{"compound": "CuAl5", "system": "(110)-oriented slab, about 9 Å thick ({111} on the underlying cubic axes), with Mg for the outermost Al", "method": "HSEsol", "theoretical energy gap [eV]": 0.00}
{"compound": "tetragonal KLi2SbSe4 (1 0 0)", "space_group": "No. 121", "system": "3.5 Å film", "method": "PBEsol", "electron affinity (EA) [eV]": 3.93}